Relaxed structures from a DFT study of Li on Zn's site at the S core of the 30° Shockley partial in ZnS (F-43m)

They can include metastable forms and reference structures, such as a clean host or a free molecule. Learned potentials proposed many of the starting structures, and made any amorphous part.

The defect in the dipole's cell (LiS288Zn287, charge +3), relaxed in r2SCAN:
576
Lattice="20.4859 -18.6917 0.9476 19.2474 18.6917 -1.1336 0 0 15.2456" pbc="T T T"
Zn 12.669 9.697 -0.459
Zn 25.888 9.749 -0.532
S 12.693 12.047 -0.459
S 25.882 12.068 -0.493
S 14.895 5.793 -0.394
S 21.543 5.832 -0.362
Zn 17.103 6.583 -0.359
Zn 23.725 6.633 -0.425
S 17.092 8.918 -0.397
S 23.703 8.955 -0.445
Zn 19.294 9.709 -0.395
S 19.31 12.044 -0.378
Zn 14.911 12.809 -0.388
Zn 21.507 12.842 -0.411
Zn 21.611 3.508 -0.276
S 21.553 15.175 -0.347
Zn 17.181 15.942 -0.303
S 24.02 -0.398 -0.068
Zn 19.619 0.389 -0.094
Zn 26.153 0.444 -0.102
S 22.01 -3.501 0.101
Zn 17.586 -2.737 0.098
Zn 24.207 -2.736 0.118
Zn 13.106 0.421 0.139
S 15.397 -3.529 0.167
S 28.753 -3.436 0.22
S 13.26 -6.639 0.343
Zn 28.739 -5.819 0.308
Zn 8.829 -5.883 0.544
Zn 11.004 -2.887 0.512
Zn 30.994 -2.77 0.54
S 8.817 -3.558 0.628
S 35.446 -3.539 0.627
Zn 4.497 -2.705 0.721
S 4.61 -0.371 0.823
S 31.183 -0.393 0.808
S 37.786 -0.409 0.758
Zn 8.816 0.444 0.837
Zn 35.614 0.385 0.803
Zn 2.428 0.416 0.894
S 35.753 2.715 0.983
Zn 4.827 3.531 1.06
Zn 31.47 3.607 1.112
S 10.96 -0.552 1.249
S 9.277 2.715 1.166
S 31.444 5.906 1.18
Zn 7.102 6.634 1.228
Zn 29.257 0.634 1.317
S 29.254 2.88 1.347
Zn 11.529 3.418 1.449
S 11.55 5.767 1.412
Zn 27.011 6.679 1.354
S 27 8.988 1.365
Zn 24.783 12.845 1.421
S 24.842 5.857 1.479
Zn 13.761 6.563 1.496
Zn 20.429 6.611 1.542
S 13.772 8.907 1.454
S 20.403 8.938 1.511
Zn 15.982 9.69 1.505
Zn 22.595 9.729 1.467
S 16.007 12.031 1.517
S 22.596 12.057 1.491
Zn 18.214 12.821 1.531
S 16.117 2.708 1.61
S 22.723 2.718 1.64
Zn 18.315 3.502 1.636
Zn 24.879 3.541 1.558
S 18.233 5.825 1.553
S 18.268 15.159 1.595
Zn 20.474 15.965 1.571
S 20.711 -0.398 1.839
S 27.325 -0.378 1.829
Zn 16.436 0.406 1.838
Zn 22.887 0.395 1.818
S 14.291 -0.451 1.922
S 23.094 -15.944 2.015
S 18.682 -3.505 2.018
S 25.36 -3.481 2.041
Zn 20.879 -2.73 1.992
Zn 18.714 -15.176 2.057
S 18.768 -12.844 2.129
S 25.375 -12.824 2.106
Zn 20.974 -12.056 2.097
S 20.993 -9.719 2.122
Zn 23.198 -8.943 2.124
S 23.191 -6.6 2.093
Zn 18.755 -5.841 2.098
Zn 25.395 -5.834 2.127
Zn 14.351 -2.789 2.097
Zn 27.57 -2.745 2.089
Zn 14.408 -12.031 2.214
S 27.619 -9.711 2.186
Zn 16.588 -8.946 2.173
S 16.553 -6.613 2.163
S 29.851 -6.601 2.232
S 14.381 -9.709 2.256
Zn 29.835 -8.964 2.281
Zn 12.172 -6.002 2.291
S 12.213 -3.689 2.283
Zn 9.956 -8.965 2.388
S 9.947 -6.646 2.431
Zn 32.076 -5.874 2.389
S 32.114 -3.514 2.449
Zn 34.354 -2.766 2.534
Zn 7.725 -2.746 2.536
S 5.549 -3.519 2.625
S 7.735 -0.406 2.695
S 34.489 -0.418 2.696
Zn 32.358 0.432 2.736
Zn 38.898 0.393 2.67
S 1.352 -0.388 2.809
Zn 5.591 0.447 2.769
Zn 34.7 3.525 2.896
S 32.484 2.743 3.001
S 5.914 2.757 2.988
Zn 8.147 3.519 3.045
S 8.209 5.845 3.147
Zn 30.346 6.672 3.103
S 28.137 5.929 3.248
Zn 28.116 3.639 3.266
Zn 10.437 6.571 3.3
S 10.454 8.925 3.254
Zn 25.89 9.753 3.281
S 25.889 12.076 3.315
S 11.05 -0.572 3.366
S 12.768 2.669 3.396
S 14.902 5.809 3.414
Zn 23.725 6.634 3.389
S 17.093 8.923 3.415
S 23.705 8.957 3.368
Zn 12.667 9.69 3.352
Zn 19.295 9.711 3.418
S 12.691 12.04 3.352
S 19.308 12.045 3.435
Zn 14.909 12.805 3.422
Zn 21.505 12.84 3.405
S 26.002 2.75 3.467
Zn 14.977 3.486 3.491
Zn 21.61 3.509 3.538
S 21.543 5.833 3.451
Zn 17.11 6.591 3.452
S 21.551 15.173 3.471
Zn 17.178 15.94 3.506
S 19.427 2.712 3.56
S 24.02 -0.398 3.736
Zn 19.62 0.391 3.745
Zn 26.152 0.444 3.705
S 17.435 -0.402 3.789
Zn 13.176 0.408 3.755
Zn 22.001 -15.166 3.927
S 22.008 -3.501 3.905
Zn 17.595 -2.732 3.928
Zn 24.205 -2.736 3.927
S 19.791 -15.964 3.956
S 22.066 -12.831 4.001
Zn 17.685 -12.059 4.04
Zn 24.275 -12.052 4.014
S 24.305 -9.708 4.034
Zn 19.889 -8.949 4.027
S 19.867 -6.612 4.002
S 26.525 -6.58 4.046
Zn 22.068 -5.841 3.991
S 15.404 -3.521 4.03
S 28.752 -3.437 4.033
S 15.478 -12.843 4.105
S 17.686 -9.727 4.069
Zn 26.513 -8.935 4.084
Zn 15.458 -5.858 4.08
Zn 28.738 -5.82 4.12
Zn 11.038 -2.9 4.099
Zn 13.287 -8.965 4.188
S 13.264 -6.639 4.223
S 11.077 -9.707 4.282
Zn 8.837 -5.875 4.346
S 8.847 -3.539 4.399
S 35.444 -3.542 4.437
Zn 30.993 -2.77 4.352
Zn 8.903 0.46 4.469
Zn 4.495 -2.717 4.554
S 31.182 -0.393 4.621
S 37.782 -0.41 4.564
Zn 35.611 0.388 4.612
S 4.612 -0.382 4.697
Zn 2.427 0.412 4.74
S 35.75 2.718 4.794
S 9.327 2.688 4.946
Zn 4.818 3.528 4.903
Zn 31.468 3.602 4.924
S 31.444 5.9 4.993
Zn 7.1 6.629 5.048
Zn 29.254 0.63 5.129
S 29.251 2.876 5.159
S 11.557 5.753 5.225
Zn 27.016 6.686 5.164
S 27.01 8.997 5.175
Zn 24.798 12.859 5.236
Zn 11.58 3.403 5.251
S 24.847 5.861 5.29
Zn 13.766 6.559 5.31
S 13.77 8.903 5.267
S 20.402 8.936 5.322
Zn 15.98 9.688 5.318
Zn 22.595 9.733 5.279
S 16.003 12.029 5.329
S 22.607 12.064 5.301
Zn 18.209 12.817 5.344
S 16.091 2.696 5.427
S 22.73 2.72 5.45
Zn 24.884 3.545 5.368
S 18.226 5.813 5.365
Zn 20.422 6.607 5.354
S 18.258 15.155 5.406
Zn 20.461 15.958 5.384
Zn 18.298 3.485 5.453
S 20.742 -0.403 5.647
S 27.32 -0.379 5.64
Zn 22.909 0.399 5.629
Zn 16.276 0.38 5.662
S 23.09 -15.947 5.834
S 18.703 -3.514 5.83
Zn 20.893 -2.734 5.805
S 14.04 -0.411 5.761
Zn 18.712 -15.174 5.868
S 18.764 -12.841 5.941
S 25.374 -12.828 5.924
Zn 20.971 -12.054 5.91
S 20.988 -9.716 5.934
Zn 23.194 -8.942 5.936
S 23.186 -6.598 5.905
Zn 18.765 -5.848 5.91
Zn 25.391 -5.834 5.94
S 25.355 -3.481 5.853
Zn 14.282 -2.745 5.914
Zn 27.567 -2.746 5.9
Zn 14.412 -12.054 6.025
S 27.619 -9.717 5.997
Zn 16.597 -8.957 5.984
S 16.569 -6.628 5.973
S 29.851 -6.604 6.043
S 14.398 -9.738 6.068
Zn 29.835 -8.967 6.093
Zn 12.131 -5.834 6.11
S 12.067 -3.458 6.105
Zn 9.967 -8.944 6.197
S 9.948 -6.62 6.24
Zn 32.076 -5.875 6.2
S 32.115 -3.515 6.26
Zn 34.356 -2.766 6.346
Zn 7.8 -2.74 6.347
S 5.601 -3.5 6.436
S 8.035 -0.402 6.449
S 34.492 -0.418 6.508
Zn 32.36 0.432 6.549
Zn 38.876 0.396 6.481
S 1.319 -0.396 6.621
Zn 5.783 0.398 6.576
Zn 34.7 3.525 6.712
S 5.957 2.728 6.791
S 32.484 2.743 6.814
Zn 8.181 3.492 6.865
S 8.22 5.828 6.947
Zn 30.343 6.673 6.912
Zn 28.115 3.639 7.077
S 28.136 5.929 7.059
Zn 10.441 6.569 7.112
S 10.455 8.923 7.063
Zn 25.887 9.744 7.09
S 25.882 12.063 7.13
S 12.722 2.625 7.237
S 14.891 5.788 7.229
Zn 23.725 6.631 7.198
S 17.089 8.915 7.226
S 23.702 8.953 7.177
Zn 12.667 9.691 7.165
Zn 19.291 9.707 7.228
S 12.691 12.041 7.163
S 19.307 12.042 7.244
Zn 14.909 12.805 7.235
Zn 21.505 12.839 7.214
S 26.001 2.749 7.28
Zn 14.948 3.458 7.314
Zn 21.613 3.508 7.346
S 21.543 5.832 7.26
Zn 17.1 6.581 7.263
S 21.551 15.171 7.274
Zn 17.179 15.94 7.321
S 19.431 2.712 7.367
S 17.448 -0.409 7.538
Zn 19.628 0.39 7.528
Zn 26.153 0.444 7.521
S 24.02 -0.397 7.555
Zn 21.997 -15.164 7.744
S 22.008 -3.5 7.725
Zn 17.59 -2.738 7.723
Zn 24.205 -2.735 7.742
S 19.787 -15.963 7.767
S 22.064 -12.829 7.812
Zn 24.273 -12.048 7.829
S 24.304 -9.707 7.844
Zn 19.888 -8.948 7.844
S 19.866 -6.61 7.822
Zn 22.067 -5.84 7.807
S 15.403 -3.533 7.794
S 28.752 -3.438 7.842
Zn 13.096 0.39 7.765
S 15.478 -12.842 7.926
Zn 17.684 -12.058 7.856
S 17.685 -9.726 7.89
Zn 26.514 -8.937 7.896
S 26.525 -6.583 7.855
Zn 15.459 -5.867 7.876
Zn 28.738 -5.821 7.931
Zn 13.286 -8.974 7.969
S 13.265 -6.651 7.969
S 11.074 -9.706 8.091
Zn 11.018 -2.916 8.124
Zn 8.831 -5.896 8.167
S 8.827 -3.574 8.24
S 35.444 -3.541 8.249
Zn 30.993 -2.771 8.163
Zn 4.497 -2.71 8.355
S 4.614 -0.379 8.441
S 31.182 -0.394 8.431
S 37.784 -0.411 8.383
Zn 35.613 0.385 8.427
Zn 2.435 0.413 8.515
Zn 8.853 0.43 8.487
S 35.752 2.715 8.606
Zn 4.841 3.518 8.708
Zn 31.47 3.607 8.736
S 11.007 -0.585 8.785
S 9.293 2.705 8.788
S 31.443 5.907 8.805
Zn 29.257 0.634 8.94
Zn 7.111 6.616 8.855
S 29.253 2.88 8.97
S 11.553 5.764 9.038
Zn 27.011 6.678 8.977
S 26.999 8.987 8.988
Zn 24.781 12.838 9.047
Zn 11.545 3.413 9.087
S 24.842 5.856 9.102
Zn 13.763 6.562 9.123
S 13.773 8.907 9.077
S 20.402 8.937 9.133
Zn 15.982 9.69 9.129
Zn 22.594 9.726 9.09
S 16.007 12.031 9.14
S 22.593 12.051 9.113
S 16.121 2.711 9.236
Zn 24.879 3.541 9.181
S 18.234 5.826 9.175
Zn 20.43 6.61 9.164
Zn 18.214 12.82 9.155
S 18.269 15.159 9.218
Zn 20.477 15.965 9.195
S 22.724 2.718 9.263
Zn 18.318 3.504 9.26
Zn 22.888 0.396 9.442
S 14.319 -0.451 9.539
S 20.713 -0.397 9.463
S 27.325 -0.378 9.452
Zn 16.452 0.411 9.458
S 23.102 -15.947 9.637
S 18.682 -3.504 9.644
Zn 20.878 -2.729 9.617
Zn 18.713 -15.176 9.682
S 25.381 -12.834 9.726
Zn 20.973 -12.056 9.723
S 20.991 -9.718 9.746
Zn 23.197 -8.943 9.748
S 23.19 -6.6 9.716
Zn 18.753 -5.84 9.724
S 25.359 -3.481 9.664
Zn 14.348 -2.785 9.721
Zn 27.57 -2.746 9.712
S 18.767 -12.844 9.753
Zn 14.407 -12.031 9.839
S 27.622 -9.724 9.804
Zn 16.586 -8.945 9.798
S 16.552 -6.612 9.791
Zn 25.394 -5.835 9.751
S 14.38 -9.709 9.884
Zn 29.835 -8.968 9.903
S 29.85 -6.604 9.853
Zn 12.171 -6.01 9.915
S 12.218 -3.705 9.903
Zn 9.954 -8.963 10.014
Zn 32.075 -5.875 10.012
S 9.944 -6.646 10.06
S 32.113 -3.515 10.071
Zn 7.713 -2.727 10.139
S 5.544 -3.535 10.248
Zn 34.354 -2.766 10.157
S 7.763 -0.445 10.267
S 34.488 -0.419 10.32
Zn 38.904 0.392 10.292
S 1.357 -0.389 10.43
Zn 5.662 0.416 10.389
Zn 32.357 0.432 10.359
Zn 34.7 3.525 10.52
S 5.942 2.743 10.612
S 32.484 2.743 10.624
Zn 8.194 3.483 10.737
Zn 30.345 6.676 10.727
S 8.216 5.836 10.765
S 11.081 -0.581 10.894
Zn 28.116 3.64 10.889
S 28.137 5.93 10.872
Zn 10.436 6.574 10.928
S 10.456 8.93 10.875
Zn 25.892 9.756 10.905
S 25.892 12.076 10.939
S 12.769 2.676 11.028
S 14.908 5.814 11.037
Zn 23.726 6.635 11.012
S 17.096 8.926 11.038
S 23.706 8.957 10.991
Zn 12.669 9.693 10.976
Zn 19.297 9.713 11.04
S 12.693 12.044 10.974
Zn 14.911 12.807 11.045
Zn 21.507 12.842 11.028
S 26.002 2.75 11.09
Zn 14.971 3.488 11.116
S 21.544 5.833 11.074
Zn 17.114 6.594 11.075
S 19.31 12.046 11.057
S 21.555 15.174 11.093
Zn 17.181 15.941 11.128
S 19.428 2.714 11.184
Zn 21.61 3.509 11.161
Zn 26.153 0.444 11.329
S 17.438 -0.399 11.416
S 24.02 -0.398 11.36
Zn 13.164 0.4 11.352
Zn 19.622 0.393 11.371
S 22.008 -3.5 11.529
S 19.795 -15.964 11.578
Zn 22.007 -15.169 11.55
S 22.07 -12.832 11.622
Zn 24.282 -12.057 11.636
S 19.867 -6.611 11.626
Zn 22.068 -5.84 11.615
Zn 17.59 -2.729 11.553
Zn 24.205 -2.736 11.551
S 15.478 -12.843 11.729
Zn 17.685 -12.058 11.664
S 17.686 -9.727 11.693
S 24.307 -9.711 11.654
Zn 19.889 -8.948 11.651
Zn 26.517 -8.94 11.702
S 26.526 -6.584 11.666
Zn 15.453 -5.852 11.706
Zn 28.739 -5.82 11.741
S 15.4 -3.516 11.658
S 28.752 -3.437 11.654
Zn 11.022 -2.868 11.693
Zn 13.285 -8.96 11.815
S 11.076 -9.704 11.907
S 13.26 -6.633 11.854
Zn 8.834 -5.844 11.971
S 8.834 -3.519 12.023
Zn 30.993 -2.77 11.975
S 35.446 -3.54 12.059
Li 9 0.422 12.089
Zn 4.503 -2.709 12.176
S 31.182 -0.393 12.244
S 37.785 -0.409 12.185
Zn 35.614 0.388 12.234
S 4.626 -0.379 12.313
Zn 2.447 0.411 12.356
S 35.752 2.718 12.416
Zn 4.834 3.519 12.517
Zn 31.468 3.603 12.547
S 9.344 2.722 12.618
S 31.444 5.901 12.616
Zn 7.11 6.628 12.662
Zn 29.254 0.631 12.752
S 29.252 2.877 12.782
S 11.575 5.79 12.848
Zn 27.017 6.689 12.788
S 27.011 9 12.799
Zn 11.526 3.438 12.857
S 24.848 5.862 12.913
Zn 13.777 6.577 12.931
S 13.779 8.919 12.89
S 20.404 8.937 12.945
Zn 15.987 9.696 12.94
Zn 22.597 9.735 12.901
S 22.608 12.065 12.924
Zn 24.799 12.865 12.854
Zn 24.884 3.546 12.992
S 18.228 5.815 12.988
Zn 20.424 6.608 12.977
S 16.007 12.036 12.952
Zn 18.214 12.821 12.966
S 18.262 15.158 13.029
Zn 20.466 15.961 13.004
S 16.09 2.7 13.052
S 22.73 2.721 13.074
Zn 18.296 3.486 13.076
S 20.741 -0.402 13.274
S 27.321 -0.378 13.263
Zn 16.266 0.384 13.281
Zn 22.908 0.4 13.253
Zn 20.892 -2.734 13.428
S 14.029 -0.4 13.379
S 23.098 -15.947 13.454
Zn 18.714 -15.174 13.489
S 25.381 -12.831 13.543
Zn 20.974 -12.055 13.53
S 23.188 -6.599 13.527
Zn 18.765 -5.847 13.533
S 18.702 -3.513 13.454
S 25.357 -3.482 13.475
Zn 14.266 -2.733 13.536
Zn 27.568 -2.746 13.523
S 18.767 -12.842 13.562
Zn 14.412 -12.052 13.649
S 20.99 -9.717 13.556
S 27.622 -9.714 13.617
Zn 16.597 -8.955 13.607
Zn 23.197 -8.943 13.556
S 16.569 -6.626 13.596
Zn 25.393 -5.835 13.561
S 14.398 -9.735 13.693
Zn 29.836 -8.963 13.714
S 29.852 -6.599 13.665
Zn 12.122 -5.806 13.734
S 12.044 -3.428 13.727
Zn 9.966 -8.932 13.821
Zn 32.077 -5.873 13.822
S 9.944 -6.607 13.865
S 32.116 -3.513 13.882
Zn 34.357 -2.765 13.968
Zn 7.789 -2.676 13.983
S 5.602 -3.5 14.06
S 8.001 -0.38 14.115
S 34.493 -0.417 14.13
Zn 38.883 0.396 14.101
S 1.327 -0.393 14.239
Zn 5.811 0.402 14.197
Zn 32.361 0.432 14.171
Zn 34.701 3.525 14.334
S 5.956 2.743 14.419
S 32.486 2.743 14.436
Zn 8.192 3.519 14.45
Zn 30.344 6.676 14.534
S 8.216 5.858 14.581
Zn 28.115 3.641 14.7
S 28.137 5.931 14.682
Zn 10.439 6.581 14.726
S 10.457 8.936 14.687
S 12.715 2.64 14.856
S 26.002 2.75 14.903
Zn 14.939 3.463 14.934
S 19.43 2.711 14.99
S 17.437 -0.408 15.163
S 19.789 -15.962 15.389
Zn 21.999 -15.165 15.359
S 22.067 -12.829 15.433
Zn 24.277 -12.048 15.443
S 19.868 -6.611 15.443
Zn 22.069 -5.841 15.428
S 15.48 -12.842 15.547
Zn 17.686 -12.058 15.477
S 17.687 -9.726 15.511
S 24.306 -9.706 15.465
Zn 19.89 -8.949 15.465
Zn 26.516 -8.936 15.514
S 26.526 -6.581 15.478
Zn 15.457 -5.864 15.497
Zn 13.284 -8.965 15.59
S 11.075 -9.703 15.711
